First-principles data

A (101) slab of Fe₂Pd₃CuAl₆ (space group Immm) was studied in DFT (r2SCAN), where its work function equals 4.40 eV.

Within DFT (r2SCAN), the (10-17) surface of SrCu4As2 (space group R-3m) is found to have a work function of 4.06 eV.

A (10-13) slab of Zr₃Ta₂N₄ (space group P6₃/mmc) was studied in DFT-PBEsol, where its work function equals 3.50 eV.

Within DFT (r2SCAN), the (211) surface of Cu2MnAl Heusler alloy (space group Fm-3m) is found to have a work function of 4.29 eV.

A (031) slab of CrFe₂P₃ (space group Pnma) was studied in DFT (r2SCAN), where its work function equals 5.24 eV.

A (10-12) slab of Ti₃Mn₂Si₃ (space group P6₃/mcm) was studied in DFT (r2SCAN), where its work function equals 4.32 eV.

Within r²SCAN+rVV10, a (10-17) slab of Sb₂As₂Se₃ (space group R-3m) is found to have a work function of 4.49 eV.

A (107) slab of Mn₂Ni₄Al₃ (space group I4/mmm) was studied in DFT (r2SCAN), where its work function equals 4.41 eV.

A (110) slab of PtGa (space group P2₁3) was studied in DFT (r2SCAN), where its work function equals 4.80 eV.

The (105) surface of CaNi2Si2 (space group I4/mmm) (no spin) was studied in DFT (r2SCAN), where its work function equals 3.58 eV.

Within DFT (r2SCAN), a (114) slab of TmFePd₆ (space group P4/mmm) is found to have a work function of 4.48 eV.

Within DFT (r2SCAN), a (210) slab of TiCrGe (space group Pnma) is found to have a work function of 4.58 eV.

A (211) slab of Sn₄TeS₃ (space group Pm-3m) was studied in r²SCAN+rVV10, where its work function equals 4.26 eV.

Within DFT (r2SCAN), a (11-22) slab of Co₂TiIn (space group P6₃/mmc) is found to have a work function of 4.22 eV.

Within DFT (r2SCAN), a (210) slab of Cr₅Mn₄FeH₁₀ (space group P4/m) is found to have a work function of 3.94 eV.

Within DFT (r2SCAN), a (100) slab of Mn₂PdGa₈ (space group P4/mmm) is found to have a work function of 3.78 eV.

Within DFT (r2SCAN), the (001) surface of Ni5N (space group I4/m) (no spin) is found to have a work function of 4.94 eV.

Within DFT (r2SCAN), a (01-11) slab of ZrMnBe₂B₂ (space group P-3m1) is found to have a work function of 3.95 eV.

The (122) surface of MnFe2B (space group Pnma) was studied in DFT-PBEsol, where its work function equals 4.65 eV.

Within DFT (r2SCAN), a (110) slab of Ba₈Ta₉O₂₇ (space group P4/mmm) is found to have a work function of 2.78 eV.

Within DFT (r2SCAN), a (001) slab of MnZn₂ (space group I4/mmm) is found to have a work function of 3.93 eV.

A (102) slab of CoSi (space group P2₁/c) (spin polarisation off) was studied in DFT (r2SCAN), where its work function equals 5.03 eV. In the lab, CoSi (P213) shows a work function of 4.87 eV (polycrystal).

A (0001) slab of Cr₂Mn (space group P-3m1) was studied in r²SCAN+rVV10, where its work function equals 3.84 eV.

Within r²SCAN+rVV10, the (103) surface of Ba2As (space group I4/mmm) is found to have a work function of 2.16 eV.